[GW (G0W0 from HSE06)] cubic RbCaCl₃: calculated VBM–CBM gap = 8.1 eV
[DFT-HSE06] KAgSO₄ [I-4]: calculated VBM–CBM gap = 4.7 eV
[PBEsol+D3(BJ)] intermetallic Ba₂AgCu [R3m]: calculated VBM–CBM gap = 0.0 eV
[mBEEF] intermetallic NbVMn₂ [Fm-3m]: calculated VBM–CBM gap = 0.0 eV
[rMGGAC] L12 PtCu₃, +3% uniaxial strain along [110]: calculated VBM–CBM gap = 0.0 eV; vs experimental value: unstrained PtCu3 (ordered L1_2, Pm-3m): band gap 0 eV (metallic, no gap)
[DFT-HSE06] intermetallic TiTaMnNi [F-43m], on the lattice of TiTaMnIr: calculated VBM–CBM gap = 0.0 eV
[M05-2X] GaAl₂BP₄ [R3m], +2.4% biaxial strain in the (0001) plane, other dimensions held: calculated VBM–CBM gap = 3.8 eV
[HSE12s] TaV₂SiC₄ [P3m1], at 4.5 GPa: calculated VBM–CBM gap = 0.0 eV